Calculations on CuBr (Pa-3) (at 4 GPa) with PET-OMAD-S (machine-learned potential) yield a softest optical mode frequency at q = 0 (negative if unstable) of 39.17 1/cm.
Calculations on Sn<sub>2</sub>Cu<sub>5</sub>Ag (No. 6) with SevenNet-0 (machine-learned potential) yield a softest optical mode frequency at q = 0 (negative if unstable) of 59.23 1/cm.
With LDA, we obtain for CdCl2-type nickel(II) chloride (-1.5% biaxial strain in the (0001) plane) a softest optical mode frequency at q = 0 (negative if unstable) of 186.6 1/cm.
Calculations on ZrSi4C5 (R3m) with PET-OMAD-S (machine-learned potential) yield a softest optical mode frequency at q = 0 (negative if unstable) of 45.24 1/cm.
With GGA-PBEsol, we obtain for TiAu2 (I4/mmm) (+0.8% biaxial strain in the (001) plane) a softest optical mode frequency at q = 0 (negative if unstable) of 117.1 1/cm.
Calculations on CuBiSeO (No. 129) (at 4 GPa) with GGA-PBE yield a softest optical mode frequency at q = 0 (negative if unstable) of 56.41 1/cm.
Calculations on In<sub>4</sub>P<sub>3</sub>Sb (No. 38) with GFN1-xTB (tight binding) yield a softest optical mode frequency at q = 0 (negative if unstable) of -31.68 1/cm.
Calculations on GaAlSb<sub>2</sub> (No. 115) with GGA-PBE yield a softest optical mode frequency at q = 0 (negative if unstable) of 60.18 1/cm.
Calculations on Fe<sub>3</sub>Pd<sub>3</sub>CoMn (No. 115) with SevenNet-l3i5 (machine-learned potential) yield a softest optical mode frequency at q = 0 (negative if unstable) of 50.53 1/cm.
With PET-MAD-S 1.6+D3(BJ) (machine-learned potential), we obtain for Sb2Te3 (R-3m) a softest optical mode frequency at q = 0 (negative if unstable) of 51.59 1/cm.
With PET-MAD-S 1.6 (machine-learned potential), we obtain for In4S3Se3 (R32) a softest optical mode frequency at q = 0 (negative if unstable) of 53.31 1/cm.
With MACE-MPA-0 (machine-learned potential), we obtain for Pb<sub>2</sub>Ti<sub>2</sub>Ca (No. 129) (remark: doubtful: it relaxed to a cell whose proportions differ from the given one's by over 8%) a softest optical mode frequency at q = 0 (negative if unstable) of 34.82 1/cm.
Calculations on Bi<sub>3</sub>Lu<sub>4</sub>P (No. 221) with PET-MAD-S 1.6 (machine-learned potential) yield a softest optical mode frequency at q = 0 (negative if unstable) of 20.33 1/cm.
With PET-OMat-S (machine-learned potential), we obtain for BiInMn<sub>3</sub>Ti<sub>3</sub> (No. 38) a softest optical mode frequency at q = 0 (negative if unstable) of 59.84 1/cm.
Calculations on Si3Ge5 (P-43m) (+1% biaxial strain in the (001) plane, other dimensions held) with Tersoff (force field) yield a softest optical mode frequency at q = 0 (negative if unstable) of 167.9 1/cm.
Calculations on MnCrCdO<sub>4</sub> (No. 15) with PET-OMat-S (machine-learned potential) yield a softest optical mode frequency at q = 0 (negative if unstable) of 117.4 1/cm.